Calculated properties

Formula, Symmetry, System, Functional, Remark, Magnetic moment per atom [μB per atom]
manganese ditelluride (MnTe2), Pa-3, "(001)-oriented surface, 6.3 Å thick", BLYP, -, 1.03
Rb2CoF4, I4/mmm, "(001) surface, 6.8 Å film", BLYP, -, 0.43
FeRuAg2O8, I-4, -, OFR2, -, 0.13
Rb2ReI6, Fm-3m, -, HSE12, not the ground state, 0.33
CrIr3, P63/mmc, -, r²SCAN+rVV10, -, 0.23
RuTlF6, R-3m, -, optPBE-vdW, -, 0.38
RhMnSe4, P-1, -, HSE06, -, 0.38
SmAu2Si2, I4/mmm, -, HSE12s, -, 1.20
MnTiO3, Pnma, "(100) surface, 10.6 Å film", r2SCAN, not the ground state, 1.00
Fe4SiGe3, R3, -, HSE06, -, 1.07
Mn2FeGe, F-43m, -, HSE06, -, 2.14
HfIrCoIn, F-43m, "(110)-oriented surface, 6.7 Å thick", LDA, -, 0.00